Simulation summary

| Crystal | Symmetry | Case | Method | Remark | Result |
|---|---|---|---|---|---|
| pristine am-InGaZnO4 surface | - | surface Zn atom (bonded to 3 O, and to O of the adsorbate; 1.6 Å below the adsorbate-free surface's top heavy atom) beside intact adsorbed acetic acid, coverage 0.86 per nm² | PBEsol ΔSCF on r2SCAN+rVV10 geometries | its lab check passed, but had no case like this; one small patch, and a learned potential made the glass; its calibration, in a metal, may not carry over; at best metastable, as a reacted form is lower | Zn 2p3/2 XPS peak position on a binding-energy scale zeroed at the adsorbate-free surface's vacuum level and calibrated with one measured line 1027.27 eV |
| boron nitride | F-43m | P at an interstitial site, charge +1 | HSE06 | - | P–N interatomic distance (2 closest N neighbours) 1.67 Å; stretching force constant between phosphorus and each of its 2 nearest nitrogen atoms 20.1 eV/Å²; d(P–N) for the 3rd nearest N atom 1.73 Å; P–N bond-stretching force constant k (3rd closest N atom) 12.9 eV/Å²; separation between phosphorus and its 4th closest neighboring nitrogen atom 1.86 Å; bond-stretching force constant k between P and its 4th closest N atom 2.0 eV/Å² |
| titanium disilicide | Cmcm | V_Ti–V_Si complex | r2SCAN | not checked against measurements; a lower path may exist | ΔV_m along a 1.2 Å^3; ν_0 (Vineyard), a-axis hop 61 THz; magnitude of the unstable-mode frequency at the saddle point along the a direction 4.2 THz |
| an isolated pair of neutral Mn and Mo atoms | - | lowest electronic state found, spin-unrestricted | scalar-relativistic r2SCAN | - | net number of unpaired electrons at 0.6 Å 3; net number of unpaired electrons at 0.7 Å 1; net number of unpaired electrons at 0.8 Å 1; net number of unpaired electrons at 0.9 Å 1; net number of unpaired electrons at 1 Å 1; net number of unpaired electrons at 1.1 Å 1 |
| interstitial Na in organosilicate glass (SiCOH) with a CH3/Si ratio of 2/3 | - | charge +1, mean over cells | HSE06 on r2SCAN geometries | not checked against measurements; the glass is a bond-switching model | diffusion barrier for 10 Å of travel starting at the global-minimum site 0.80 eV |
| amorphous SiO2 with 4.1 OH per nm² | - | Si atom (in C4H10OSi; bonded to O and C, and to 2 O of the surface) of the adsorbed product of the step O-H* + O-Si(nPr)(OMe)2* → (O)2Si(nPr)(OMe)* + MeOH (earlier: Si(nPr)(OMe)3 binds at O-H and loses OMe as MeOH), coverage 0.69 per nm² | HSE06 ΔSCF on r2SCAN+rVV10 geometries | its lab check passed, but had no case like this; one small patch, and a learned potential made the glass; the surface is metastable, as it has a lower form; the product may have lower forms | Si 2p3/2 XPS peak position on a binding-energy scale zeroed at the adsorbate-free surface's vacuum level and calibrated with one measured line 108.19 eV; XPS chemical shift of Si 2p3/2 from the substrate component -0.72 eV |
| substitutional carbon on the selenium sublattice of an unsupported 2H-WSe2 monolayer at 4% tensile biaxial strain | - | - | rev-vdW-DF2 | not checked against measurements | formation energy when neutral (from graphite and solid Se) 3.04 eV |
| monoclinic P21/c Hf0.5Zr0.5O2 with 3.12% cation-site Ba doping and 1.56% of O sites vacant for charge compensation | - | clamped to the polar phase's (001) plane at -2% biaxial strain, in its own lowest orientation, one quasi-random Zr16Hf15BaO63 cell | PBEsol | not checked against measurements | one third of the trace of the static dielectric tensor at fixed strain 18.8; static ε_zz at fixed strain, z along the film normal, the long axis along z and the twofold axis normal to z 16.3; ε_∞ (mean) 5.17; smallest principal static relative permittivity, strain-clamped 15.9; intermediate principal low-frequency dielectric constant at constant strain, ionic plus electronic 20.1; greatest principal value of the static relative permittivity tensor at zero strain change 20.6 |